* α-AlF3(01-12) (CN = 5 site), reaction Al* + 3 F* + SiCl4(g) → Al vacancy + AlF2Cl(g) + SiFCl3(g) at a top Al atom (originally bonded to 5 F), 1.92 nm² cell: r²SCAN+rVV10 (remark: this method missed its lab check on which materials etch) overall reaction energy per atom removed 5.36 eV
* (100) crystal plane of beta-phase ZrF4, as a surface, reaction Zr* + 4 F* + 2 Ga(NMe2)3(g) → Zr vacancy + ZrF2(NMe2)2(g) + 2 GaF(NMe2)2(g) at a top Zr atom (originally bonded to 6 F), 1.54 nm² cell: ωB97M-V//r²SCAN+rVV10 (remark: r2SCAN+rVV10 missed its lab check on which materials etch) overall reaction energy per atom removed 4.44 eV
* bare (111) facet of bixbyite-structured In2O3, reaction In* + 3 HCl(g) + 2 PEt3(g) → In vacancy holding 3 H + InCl3(PEt3)2(g) at a top In atom (originally bonded to 5 O), 1.78 nm² cell: HSE06-D3(BJ)//r²SCAN+rVV10 (remark: not checked against measurements) overall reaction energy per atom removed -4.25 eV
* bulk solid LaCl3 (P63/m), etch reaction LaCl3(s) + TMEDA(g) → LaCl3(TMEDA)(g) (TMEDA = tetramethylethylenediamine): RPBE//r²SCAN+rVV10 (remark: only r2SCAN+rVV10 has a lab check's verdict) overall reaction energy per atom removed 0.16 eV
* bulk solid SnF4 (I4/mmm), etch reaction SnF4(s) + 3 Hhfac(g) → SnF(hfac)3(g) + 3 HF(g): r²SCAN+rVV10 overall reaction energy per atom removed 1.59 eV
* bulk molybdenum (Im-3m), etch reaction Mo(s) + 2 Hacac(g) → Mo(acac)2(g) + H2(g): r²SCAN+rVV10 overall reaction energy per atom removed 1.36 eV
* clean (010)-oriented β-Ga2O3 slab, reaction Ga* + 3 HCl(g) + pyridine(g) → Ga vacancy holding 3 H + GaCl3(py)(g) (py = pyridine) at a top Ga atom (originally bonded to 3 O), 1.37 nm² cell: ωB97M-V//r²SCAN+rVV10 (remark: not checked against measurements; the surface is metastable, as it has a lower form) overall reaction energy per atom removed -5.43 eV
* InF3(01-12), reaction In* + 3 F* + Zn(C2H5)2(g) → In vacancy + InF2(C2H5)(g) + ZnF(C2H5)(g) at a top In atom (originally bonded to 6 F), 1.17 nm² cell: r²SCAN+rVV10 (remark: this method missed its lab check on which materials etch) overall reaction energy per atom removed 4.22 eV
* bulk solid YF3 (Pnma), etch reaction YF3(s) + PMe3(g) → YF3(PMe3)(g): ωB97M-V//r²SCAN+rVV10 (remark: only r2SCAN+rVV10 has a lab check's verdict) overall reaction energy per atom removed 3.64 eV
* fluorinated rutile SnO2(110) surface with F coverage of 9.3 nm⁻², reaction Sn* + 4 F* + 2 Sn(acac)2(g) → Sn vacancy + SnF2(acac)2(g) + 2 SnF(acac)(g) at a top Sn atom (originally bonded to 5 O and 1 F), 1.29 nm² cell: RPBE//r²SCAN+rVV10 (remark: r2SCAN+rVV10 missed its lab check on which materials etch; sensitive to the slab's thickness) overall reaction energy per atom removed 1.29 eV
* m-HfO2(-111) chlorinated to 9.2 Cl per nm², reaction Hf* + 4 Cl* + 2 pyridine(g) → Hf vacancy + HfCl4(py)2(g) (py = pyridine) at a top Hf atom (originally bonded to 4 O and 3 Cl), 1.31 nm² cell: ωB97M-V//r²SCAN+rVV10 (remark: not checked against measurements; includes the strain of a crowded layer; may include a rearrangement of the surface) overall reaction energy per atom removed -0.45 eV
* amorphous AlOF, reaction Al* + 3 F* + 3 C2H6(g) → Al vacancy + Al(C2H5)3(g) + 3 HF(g) at a top Al atom (originally bonded to 4 F and 2 O), in a rebuilt form of the surface, 1.39 nm² cell: HSE06-D3(BJ)//r²SCAN+rVV10 (remark: r2SCAN+rVV10 missed its lab check on which materials etch; one site of one small amorphous model) overall reaction energy per atom removed 11.15 eV
* bulk solid NiCl2 (R-3m), etch reaction NiCl2(s) + 2 HI(g) → NiI2(g) + 2 HCl(g): rev-vdW-DF2//r²SCAN+rVV10 (remark: only r2SCAN+rVV10 has a lab check's verdict) overall reaction energy per atom removed 1.49 eV
* fluorinated (111)-oriented slab of bixbyite Y2O3 with 3.1 × 10¹⁴ fluorine atoms per cm², reaction Y* + 3 F* + 2 Al(CH3)3(g) → Y vacancy + YF(CH3)2(g) + 2 AlF(CH3)2(g) at a top Y atom (originally bonded to 3 O and 3 F), 1.94 nm² cell: HSE06-D3(BJ)//r²SCAN+rVV10 (remark: r2SCAN+rVV10 missed its lab check on which materials etch) overall reaction energy per atom removed 9.74 eV
* a-GaF3, reaction Ga* + 3 F* + SiCl4(g) → Ga vacancy + GaF2Cl(g) + SiFCl3(g) at a top Ga atom (originally bonded to 5 F), 1.39 nm² cell: RPBE//r²SCAN+rVV10 (remark: r2SCAN+rVV10 missed its lab check on which materials etch; one site of one small amorphous model) overall reaction energy per atom removed 0.83 eV
* amorphous HfF4, reaction Hf* + 4 F* + 2 C2H6(g) → Hf vacancy + HfF2(C2H5)2(g) + 2 HF(g) at a top Hf atom (originally bonded to 6 F), 1.39 nm² cell: HSE06-D3(BJ)//r²SCAN+rVV10 (remark: r2SCAN+rVV10 missed its lab check on which materials etch; one site of one small amorphous model) overall reaction energy per atom removed 7.35 eV
* Cu(111) with an adatom, reaction Cu* + 2 HCl(g) + 2 PMe3(g) → CuCl2(PMe3)2(g) + H2(g) at the added Cu atom (originally bonded to 3 Cu), 1.37 nm² cell: RPBE//r²SCAN+rVV10 (remark: not checked against measurements) overall reaction energy per atom removed -1.62 eV
* CoCl2(10-14), reaction Co* + 2 Cl* + 2 C2H6(g) → Co vacancy + Co(C2H5)2(g) + 2 HCl(g) at a top Co atom (originally bonded to 5 Cl), 1.49 nm² cell: HSE06-D3(BJ)//r²SCAN+rVV10 (remark: r2SCAN+rVV10 missed its lab check on which materials etch; another spin state is close in energy; its electronic state is in doubt) overall reaction energy per atom removed 7.27 eV
* bulk solid NiO (Fm-3m), etch reaction NiO(s) + 2 H(Me2amd)(g) → Ni(Me2amd)2(g) + H2O(g) (Me2amd = N,N'-dimethylacetamidinate): RPBE//r²SCAN+rVV10 (remark: only r2SCAN+rVV10 has a lab check's verdict) overall reaction energy per atom removed 0.14 eV
* bulk solid LiF (Fm-3m), etch reaction LiF(s) + 2 NH3(g) → LiF(NH3)2(g): rev-vdW-DF2//r²SCAN+rVV10 (remark: only r2SCAN+rVV10 has a lab check's verdict) overall reaction energy per atom removed 1.18 eV
* MgCl2(10-14), reaction Mg* + 2 Cl* + HI(g) → Mg vacancy + MgClI(g) + HCl(g) at a top Mg atom (originally bonded to 5 Cl), 1.56 nm² cell: ωB97M-V//r²SCAN+rVV10 (remark: r2SCAN+rVV10 missed its lab check on which materials etch) overall reaction energy per atom removed 3.33 eV
* bulk solid ScF3 (Pm-3m), etch reaction ScF3(s) + HI(g) → ScF2I(g) + HF(g): r²SCAN+rVV10 overall reaction energy per atom removed 3.92 eV
* fluorinated α-Al2O3(0001) with 10.2 F/nm², reaction Al* + 3 F* + 3 SiI4(g) → Al vacancy + AlI3(g) + 3 SiFI3(g) at a top Al atom (originally bonded to 3 F and 3 O), in a rebuilt form of the surface, 1.37 nm² cell: RPBE//r²SCAN+rVV10 (remark: r2SCAN+rVV10 missed its lab check on which materials etch; the starting site has a lower form; the surface has many rebuilt forms, and lower ones may exist) overall reaction energy per atom removed 2.22 eV
* F-terminated wurtzite ZnO(10-10) with 11.9 F/nm², reaction Zn* + 2 F* + HCOOH(g) → Zn vacancy + ZnF(HCOO)(g) + HF(g) at a top Zn atom (originally bonded to 4 F and 1 O), 1.34 nm² cell: rev-vdW-DF2//r²SCAN+rVV10 (remark: r2SCAN+rVV10 missed its lab check on which materials etch; the surface is metastable, as it has a lower form) overall reaction energy per atom removed 2.12 eV
* fluorinated monoclinic ZrO2(-111), with 18.0 F per nm², reaction Zr* + 4 F* + 3 SiH4(g) → Zr vacancy + ZrH3F(g) + 3 SiH3F(g) at a top Zr atom (originally bonded to already come out onto the surface, 6.4 Å from its site, and has 6 F), in a rebuilt form of the surface, 1.33 nm² cell: r²SCAN+rVV10 (remark: this method missed its lab check on which materials etch; the surface has many rebuilt forms, and lower ones may exist; the surface is metastable, as it has a lower form) overall reaction energy per atom removed 6.16 eV
* bulk solid LaF3 (P-3c1), etch reaction LaF3(s) + C2H6(g) → LaF2(C2H5)(g) + HF(g): HSE06-D3(BJ)//r²SCAN+rVV10 (remark: only r2SCAN+rVV10 has a lab check's verdict) overall reaction energy per atom removed 7.09 eV
* fluorinated anatase TiO2(101), with 10.3 F per nm², reaction Ti* + 4 F* + 3 Hacac(g) → Ti vacancy + TiF(acac)3(g) + 3 HF(g) at a top Ti atom (originally bonded to 4 O and 2 F), 1.16 nm² cell: ωB97M-V//r²SCAN+rVV10 (remark: r2SCAN+rVV10 missed its lab check on which materials etch) overall reaction energy per atom removed 4.26 eV
* β-ZrF4(100), reaction Zr* + 4 F* + THF(g) → Zr vacancy + ZrF4(THF)(g) at a top Zr atom (originally bonded to 6 F), 1.54 nm² cell: HSE06-D3(BJ)//r²SCAN+rVV10 (remark: not checked against measurements) overall reaction energy per atom removed 2.17 eV
* bulk solid CaF2 (Fm-3m), etch reaction CaF2(s) + NH3(g) → CaF2(NH3)(g): RPBE//r²SCAN+rVV10 (remark: only r2SCAN+rVV10 has a lab check's verdict) overall reaction energy per atom removed 2.43 eV
* (110) MgF2 surface, reaction Mg* + 2 F* + HNMe2(g) → Mg vacancy + MgF(NMe2)(g) + HF(g) at a top Mg atom (originally bonded to 5 F), 1.58 nm² cell: HSE06-D3(BJ)//r²SCAN+rVV10 (remark: r2SCAN+rVV10 missed its lab check on which materials etch) overall reaction energy per atom removed 7.33 eV
* bulk solid MgO (Fm-3m), etch reaction MgO(s) + 2 HCl(g) + 2 CO(g) → MgCl2(CO)2(g) + H2O(g): RPBE//r²SCAN+rVV10 (remark: only r2SCAN+rVV10 has a lab check's verdict) overall reaction energy per atom removed 0.00 eV
* bulk ruthenium (P63/mmc), etch reaction Ru(s) + 2 Hacac(g) → Ru(acac)2(g) + H2(g): RPBE//r²SCAN+rVV10 (remark: only r2SCAN+rVV10 has a lab check's verdict) overall reaction energy per atom removed 2.38 eV